Task: estimate the PBEsol ΔSCF on r2SCAN+rVV10 geometries result for a surface Ru atom (bonded to 6 Al and 4 Ru, and to O of the adsorbate; level with the adsorbate-free surface's top heavy atom) beside intact adsorbed Si(OEt)4 on bare RuAl(110) (coverage 1.00 per nm²) (remark: its lab check passed, but had no case like this; its calibration, in a metal, may not carry over; at best metastable, as a reacted form is lower).
Answer: binding energy Eb of the ruthenium 3d5/2 level with respect to the Fermi energy after calibration to one experimental line 278.74 eV

Q: What does HSE06 give for wurtzite Al0.67Sc0.33N containing 2.08 at.% lutetium relative to total cations (zero stress, one Al31Sc16LuN48 special quasirandom structure (SQS)) (remark: the same calculation in r2SCAN+rVV10 missed its lab check)?
A: The electromechanical coupling factor kt² is 22.1 %.

Task: estimate the r2SCAN ΔSCF on r2SCAN+rVV10 geometries result for a Co atom (in C2CoNO3; bonded to N and 2 C, and to Si and Co of the surface) of reacted Co(CO)3(NO) (split into C2CoNO3 (on Co and Si) and CO (on Co)) on clean CoSi2(111) with the surface stacking sequence Si/Co/Si (coverage = 0.91/nm2) (remark: its lab check passed, but had no case like this; other products may be lower; less sure for a transition metal in a compound).
Answer: Co 2p3/2 core-level shift with respect to the substrate line 1.41 eV, initial-state contribution to the Co 2p3/2 core-level shift relative to the substrate peak 1.46 eV and final-state contribution to the Co 2p3/2 core-level shift relative to the substrate peak -0.05 eV

Q: What does LAK on r2SCAN geometries give for SiGe:P (F-43m, N_P = 2.2×10²⁰ cm⁻³, 0.926% of Ge sites) (ordered alloy, neutral dopants in a periodic supercell, undoped r2SCAN lattice parameters, without SOC) (remark: not checked against measurements)?
A: The electron–dopant coupling strength (RMS matrix element × cell volume, Δk = 0.38 Å⁻¹, 0.00 eV from the CB edge) is 55 eV Å³.

Q: What does r²SCAN give for the N(i) defect in AlN (global-minimum configuration found for each charge state) (remark: not checked against measurements)?
A: The lowest eigenvalue of the elastic dipole tensor in charge state +1, with the Fermi level at the VBM (positive for lattice expansion) is 9.2 eV, the intermediate principal value of the elastic dipole tensor (positive = expansive) for charge state +1, Fermi level at the VBM is 13.8 eV and the largest eigenvalue of the defect force-dipole tensor at charge +1, with the Fermi level at the valence band edge (positive when the defect expands the lattice) is 22.4 eV.

Task: estimate the r2SCAN+rVV10 result for (1,5-cyclooctadiene)dimethylplatinum adsorbed on α-cristobalite SiO2(101) with 4.9 single silanols per nm² (intact molecule, surface coverage 0.61 nm^-2) (remark: this method missed its lab check).
Answer: adsorption energy E_ads (negative = exothermic) -0.95 eV

Q: What does scalar-relativistic r2SCAN give for a single gas-phase pair of neutral N and Re atoms (lowest state found, positive when the dipole vector (− to +) points toward Re)?
A: The electric dipole moment at an internuclear distance of 0.5 Å is -1.79 D, the electric dipole moment at an internuclear distance of 0.6 Å is -1.32 D, the electric dipole moment at an internuclear distance of 0.7 Å is 0.76 D, the electric dipole moment at an internuclear distance of 0.8 Å is 0.70 D, the electric dipole moment at an internuclear distance of 0.9 Å is -2.37 D and the electric dipole moment at an internuclear distance of 1 Å is -1.42 D.

Q: What does ωB97M-V//ωB97X-D3(BJ) give for gaseous OsOF⁺ (cation of: fluorooxoosmium) (remark: a ground state's spin is unsure; spin-contaminated)?
A: The ground-state multiplicity is 1.

Task: estimate the r2SCAN+rVV10 result for AlCl3 adsorbed on bare IrO2(110) (coverage 0.83 per nm², intact) (remark: this method missed its lab check; partly dissociated, with a bond stretched by over 18%; the thin slab distorts).
Answer: adsorption energy referenced to half a gas-phase Al2Cl6 molecule -3.55 eV

Task: estimate the harmonic transition-state theory on r2SCAN+rVV10//rev-vdW-DF2 result for *CH3CC → *CH2CC + *H on Al3Ta(110) (Al-terminated) (remark: the same calculation in rev-vdW-DF2 missed its lab check on barriers).
Answer: 200 °C forward rate constant, log10(k/s⁻¹) -1.4, 300 °C forward rate constant, log10(k/s⁻¹) 1.0, 400 °C forward rate constant, log10(k/s⁻¹) 2.7 and log10 of the reverse rate coefficient in s⁻¹ per surface site at 300 °C, for unit coverages of the reacting species 5.3

Task: estimate the ωB97M-V//r2SCAN+rVV10 result for the reaction O-H* + Ru(C6H6)(chd) → O-Ru(chd)(C6H6·H)* (Ru(C6H6)(chd) = (benzene)(1,3-cyclohexadiene)ruthenium) on amorphous HfO2 with 6.7 OH per 100 Å² of surface (1.19 nm² surface unit cell) (remark: not checked against measurements; one patch of a glass that a learned potential made).
Answer: energy of the adsorbed products relative to the separated reactants, with surface annealing -0.23 eV

Q: What does HISS give for an interstitial H atom close to the interface between SiO2 and 4H-SiC(1-100) (0.1 Å into the 4H-SiC from interface 1, bonded to 1 O at charge +1, bonded to 1 O at charge -1) (remark: one site in one model; shallow levels aren't counted; the H stays a proton, with its electrons on the stack's own atoms; its depth differs with its charge)?
A: The most stable defect charge state at the valence-band edge of 4H-SiC is 1 e and the stable defect charge in the n-type limit (EF = E_CBM) of 4H-SiC is -1 e.

Task: estimate the harmonic transition-state theory on rev-vdW-DF2 result for CH3CH(CH3)CH(CH3)CH3* → CH3CH(CH3)C(CH3)CH3* + H* on Ru(10-15) (remark: this method missed its lab check on barriers).
Answer: 200 °C forward rate constant, log10(k/s⁻¹) 9.3, 300 °C forward rate constant, log10(k/s⁻¹) 9.8, 400 °C forward rate constant, log10(k/s⁻¹) 10.1, log10 of the reverse rate coefficient in s⁻¹ per surface site at 300 °C, for unit coverages of the reacting species 6.2 and log₁₀ of the surface reaction probability per collision from the gas phase at 300 °C 0.0

Q: What does LAK on r2SCAN geometries give for an O atom (bonded to 2 Ga and 1 Zn; 3.90 Å from the defect) at interstitial H (charge +1; as a hydroxyl; nearest metals Zn at 2.4 Å, Zn at 2.5 Å, Ga at 2.6 Å, Zn at 2.7 Å and In at 2.7 Å) in amorphous indium gallium zinc oxide with an atomic ratio of In:Ga:Zn = 1:3:2 (remark: such values missed their lab check; a learned potential made the glass)?
A: The electric quadrupole coupling constant C_Q of the O-17 nucleus is 4.87 MHz.

Task: estimate the LC-ωPBE-D3(BJ)/SMD//B3LYP-D4 result for the aqueous cleavage of the Ge-H bond of GeH(GeH3)2-H (a cluster model of germanium) by OH⁻ (4 further explicit waters, etchant at 1 mol/L, direct path with no adduct) (remark: this method missed its lab check).
Answer: ΔGRC relative to isolated reactants (T = 25 °C) 28.1 kJ mol⁻¹, Gibbs free energy of the intermediate (bond cleaved, new group on the central atom) relative to the separated reactants at 25 °C 119.1 kJ mol⁻¹, ΔG‡(TS2, H transfer) measured from the separated reactants at 25 °C 123.8 kJ mol⁻¹ and ΔGPC relative to isolated reactants (T = 25 °C) 23.7 kJ mol⁻¹

Task: estimate the ωB97M-V//ωB97X-D3(BJ) result for the gas-phase reaction Al(CH3CH(CH3)O)(CH3)2 + cyclo[NHSiH2NHSiH2] → Al(cyclo[NSiH2NHSiH2])(CH3)2 + CH3CH(CH3)OH (second reactant: a molecular model of a silazane ring of two Si; surface modeled: silicon nitride) (remark: not checked against measurements; the saddle lies below the separated products; a structure keeps a stray imaginary mode).
Answer: H(TS) − H(separated reactants) at 298 K on the singlet (S = 0) surface -35.6 kJ mol⁻¹